First-principles data

When a Zn atom (bonded to 4 O; 3.48 Å from the defect) at an O vacancy holding one H (charge -1; as H on metal; the missing O was bonded to 1 In, 1 Ga and 2 Zn; nearest metals Zn at 1.6 Å, Zn at 1.9 Å, Ga at 2.2 Å, In at 2.6 Å and Ga at 3.0 Å) in a-InGaZnO4 model prepared by cooling at 3 K/ps is calculated with DFT-r2SCAN (remark: not checked against measurements; a learned potential made the glass; metals trap two of the electrons, and in HSE06 such forms are almost never as stable as charge +1; without the cell's charged background, about 0.2 eV higher per unit of positive charge; with the core hole its sign may differ), the initial-state Zn 1s binding energy relative to the average for zinc in the defect-free film is 0.27 eV and the initial-state Zn 1s core-level binding energy shift relative to the same atom in the defect-free structure is 0.21 eV.
We ran B2GP-PLYP-D3(BJ)//ωB97X-D3(BJ) on vapor-phase TaO2(OH) splitting into neutral TaO2 and OH fragments (remark: not checked against measurements) and found that its bond dissociation energy at 0 K is 4.90 eV.
When a neutral Ge atom on Si's site in clean Si(001)-2×1 terminated by a monolayer of Ge (lateral cell area of 2.36 nm²) is calculated with RPBE//r²SCAN+rVV10 (remark: r2SCAN+rVV10 missed its lab check), the energy change on moving the atom from the ninth to the second layer is -0.09 eV, the energy of the atom in the third layer between the dimer rows relative to the ninth layer is -0.04 eV, the segregation energy from layer 9 to layer 3 (beneath a dimer row), negative if favorable is 0.01 eV, the ΔE(9→4) between dimer rows, negative when favorable is -0.04 eV, the segregation energy from the ninth to the fourth atomic layer (under a dimer row), negative if favourable is 0.02 eV and the segregation energy from layer 9 to layer 6, negative if favorable is 0.00 eV.
When a free-standing (110) slab of tetragonal (P42/nmc) HfO2 with 4 cation layers (clean slab with symmetry constraints, indexed to a 3.6 × 3.6 × 5.2 Å bulk cell) is calculated with r²SCAN+rVV10 (remark: not checked against measurements; keeps its phase only while its symmetry is held; the k-mesh can miss a band edge), the ionisation energy I (mean of top and bottom faces) is 7.45 eV, the χ (mean of both faces) is 3.71 eV and the calculated band gap (counting any surface states) is 3.7 eV.
When adsorbed cyclo-CCCH2CH2CCH(O)CH2CH2 on the (211) surface of iridium is calculated with r²SCAN+rVV10//rev-vdW-DF2 (remark: the same calculation in rev-vdW-DF2 missed its lab check), the reaction energy to form it from the gases H2O, CH4 and H2 is 7.24 eV.
When a free pair of neutral molybdenum and hafnium atoms (lowest-energy electronic state found) is calculated with scalar-relativistic r²SCAN, the highest occupied molecular orbital energy at a separation of 0.8 Å is -5.43 eV, the highest occupied molecular orbital energy at a separation of 0.9 Å is -5.53 eV, the highest occupied molecular orbital energy at a separation of 1 Å is -5.04 eV, the highest occupied molecular orbital energy at a separation of 1.1 Å is -4.77 eV, the highest occupied molecular orbital energy at a separation of 1.2 Å is -4.64 eV and the highest occupied molecular orbital energy at a separation of 1.3 Å is -4.03 eV.
When plasma-free ALD of Ru on Ru(0001) with Ru(CH2=CHCH=CH2)(C6H5C2H5) dosed first and O2 second (doses: 10 Pa for 2 s then 100 Pa for 10 s, with 5 s purges, PhEt: ethylbenzene) is calculated with a mean-field microkinetic model on optB88-vdW//rev-vdW-DF2 (worse than guessing on published processes) (remark: this model missed its lab check; the precursor already loosens a ligand as it lands; the model has no sink for the precursor's carbon, so any that stays limits growth; no growth of Ru, with solid RuO2 favoured; that may be false, as this functional puts deposition too far uphill), the net Ru deposition per ALD cycle at 100 °C is 0.00 atoms/nm² and the net Ru deposition per ALD cycle at 200 °C is 0.00 atoms/nm².
When the reaction Si-O + HBr → Si-Br + H-O of one molecule with one Si-O bond in Si2N2O in the amorphous state (single reaction site chosen for low ETS and low E_product, 1.63 Å bond, first shell of attacked Si: 3 O and 1 N, of leaving O: 2 Si, θ(Si–O–Si) = 120°) is calculated with r²SCAN on r²SCAN+rVV10 geometries (remark: not checked against measurements; a learned potential made the glass), the ΔE(free molecule + empty glass → pre-reaction complex) is 0.69 eV.
We ran DFT-r2SCAN on an O atom (bonded to 2 Ga and 1 Zn; 3.36 Å from the defect) at interstitial H (charge -1; as H on metal; nearest metals Zn at 1.7 Å, Zn at 1.7 Å, Ga at 2.5 Å, Zn at 3.0 Å and Ga at 3.2 Å) in amorphous In-Ga-Zn-O (In:Ga:Zn = 1:1:2) (remark: not checked against measurements; a learned potential made the glass; usually not the lowest form at this charge; without the cell's charged background, about 0.2 eV higher per unit of positive charge; with the core hole its sign may differ) and found that its initial-state O 1s binding energy relative to the average for oxygen in the defect-free film is 0.16 eV and its initial-state O 1s core-level binding energy shift relative to the same atom in the defect-free structure is 0.01 eV.
We ran r²SCAN+rVV10 on an Si2=N• dangling bond near the Si3N4/polar Al0.25Ga0.75N interfaces (1.8 Å into the amorphous Si3N4 from interface 2, the N face, (000-1), of Al0.25Ga0.75N against Si3N4, total charge 0, reaction: among the atoms of N• + H2, a step that breaks N-H and N-H and forms N-Si, N-H and Si-H) (remark: one path at one site in one model; not checked against measurements) and found that its EIS relative to neutral DB + H2(g) is -2.12 eV and its reaction energy at infinite separation of reactants and products is -0.04 eV.
We ran transition-state theory on r²SCAN+rVV10 on WCl5 adsorbed on a full inhibitor layer of acetic acid (bound by AcOH + OH* → C2H3O2* + H2O; 3.4 per nm²) on amorphous SiO2 with 4.1 OH per nm² (1.45 nm² cell) (remark: not checked against measurements; one patch of a glass that a learned potential made; the slab has a lower form; with estimated vibrations) and found that its Arrhenius desorption activation energy of the intact molecule at 400 °C is 1.23 eV, its log₁₀ of the Arrhenius prefactor for desorption of the intact molecule, in s⁻¹, at 400 °C is 17.3, its common logarithm of k_des in s⁻¹ for the molecularly adsorbed species leaving intact at 250 °C is 5.4, its common logarithm of k_des in s⁻¹ for the molecularly adsorbed species leaving intact at 400 °C is 8.1 and its common logarithm of k_des in s⁻¹ for the molecularly adsorbed species leaving intact at 550 °C is 9.7.
When an O atom (bonded to 4 In; 3.58 Å from the defect) at interstitial H (charge -1; as a hydroxyl; nearest metals In at 2.6 Å, In at 2.7 Å, In at 2.8 Å, In at 2.9 Å and In at 3.0 Å) in amorphous In2O3 is calculated with DFT-r2SCAN (remark: such values missed their lab check; a learned potential made the glass; metals trap two of the electrons, and in HSE06 such forms are almost never as stable as charge +1; includes a lasting rearrangement of the glass), the ¹⁷O C_Q is 1.96 MHz and the electric field gradient asymmetry parameter is 0.27.